crystal, case, method, remark, result
amidine formation on Ru(10-11) via Me-amd(ad) + N2H4(ad) → HMe-amd(ad) + NH2NH(ad), "HMe-amd: N,N'-dimethylacetamidine, Me-amd: N,N'-dimethylacetamidinate", harmonic transition-state theory on RPBE//rev-vdW-DF2, -, "log10 of the forward rate constant in s⁻¹ (200 °C, per site at unit coverages) 4.7; log10 of the forward rate constant in s⁻¹ (300 °C, per site at unit coverages) 6.0; log10 of the forward rate constant in s⁻¹ (400 °C, per site at unit coverages) 6.9; log10 of the backward rate constant in s⁻¹ (300 °C, per site at unit coverages) 3.7"
elementary step Mo(CO)* + * → Mo* + CO* on Mo(110), -, harmonic transition-state theory on rev-vdW-DF2, this method missed its lab check on barriers, "log10 of the forward rate constant in s⁻¹ (200 °C) 11.1; log10 of the forward rate constant in s⁻¹ (300 °C) 11.5; log10 of the forward rate constant in s⁻¹ (400 °C) 11.8; log10 of the backward rate constant in s⁻¹ (300 °C, per site at unit coverages) 12.5"
the reaction BF3* → BF2* + F* on Rh(111), -, harmonic transition-state theory on RPBE//rev-vdW-DF2, "the reactant is unbound in this method, so this means little", log10 of the forward rate constant in s⁻¹ (200 °C) -3.0; log10 of the forward rate constant in s⁻¹ (300 °C) -0.5; log10 of the forward rate constant in s⁻¹ (400 °C) 1.3
splitting of Ti(CH3)Cl3* into TiCl3* and CH3* on the C54-TiSi2(111) surface with silicon as the outermost layer, -, harmonic transition-state theory on rev-vdW-DF2, this method missed its lab check on barriers; the surface itself rearranges, "log10 of the forward rate constant in s⁻¹ (200 °C) 10.9; log10 of the forward rate constant in s⁻¹ (300 °C) 11.1; log10 of the forward rate constant in s⁻¹ (400 °C) 11.3; log10 of the backward rate constant in s⁻¹ (300 °C, per site at unit coverages) 7.7; log10 of the reaction probability per collision from the gas (300 °C) 0.0"
the reaction ZnF2* → ZnF* + F* on Ir(111), -, harmonic transition-state theory on RPBE//rev-vdW-DF2, -, "log10 of the forward rate constant in s⁻¹ (200 °C) 11.1; log10 of the forward rate constant in s⁻¹ (300 °C) 11.3; log10 of the forward rate constant in s⁻¹ (400 °C) 11.4; log10 of the backward rate constant in s⁻¹ (300 °C, per site at unit coverages) 11.2; log10 of the reaction probability per collision from the gas (300 °C) 0.0"